First-principles data

Calculations on a parallel heterobilayer of SnSe2 on HfSe2 with AbC BcA stacking (sites lettered from the bottom, anions in capitals, strained to a common lattice) with HSE06 on r²SCAN+rVV10 geometries (remark: not checked against measurements) yield a calculated bandgap energy of 1.16 eV.

Calculations on a rutile TiO2 supercell (8 formula units) with 1 La substituting for Ti and 1 Cl for O (lowest arrangement found, stress-free, space group Imm2) with DFT (PBEsol) (remark: not checked against measurements) yield a lowest optical phonon frequency ω(Γ) for the 24-atom cell with no LO-TO correction of 25 cm-1 and a highest Γ-point optical phonon frequency (24-atom cell, without LO-TO splitting) of 815 cm-1.

Calculations on a recoiling O atom in MgO (Fm-3m) (bonded to 6 Mg, 184-atom cell at 0 K, kicked along [-0.38 0.53 1], 33° from pointing at a bonded neighbour, on a line that passes 1.1 Å from the Mg atom 1.8 Å ahead, one trajectory after a recoil of 35.7 eV) with RPBE on r²SCAN geometries (remark: not checked against measurements) yield a stored defect energy after relaxation of 9.80 eV.

With ωB97M-V/C-PCM//B3LYP-D4, we obtain for the aqueous-phase reaction of Ta(O)(OH)2(OTa(O)(OH)2) with H2O to give two molecules of Ta(O)(OH)3 (undissociated molecules at 1 mol/L in pure water, no explicit solvent) (remark: checked against only a few measurements) a change in Gibbs energy on reaction at 25 °C of 5.5 kJ/mol.